Sr2HgAsSb [Cmc21], +0.5% biaxial strain in the (001) plane / r2SCAN / energy difference ΔE with respect to the unstrained lattice: 0.372 meV/atom / mean biaxial stress (tension positive): 0.421 GPa
ordered Mg$_{0.4}$Hg$_{0.6}$Te [I$\bar{4}$m2], ε$_{biax}$ = +1.6% in the (001) plane, all other strains zero / SevenNet-0 (machine-learned potential) / energy difference ΔE with respect to the unstrained lattice: 4.144 meV/atom / mean biaxial stress (tension positive): 1.108 GPa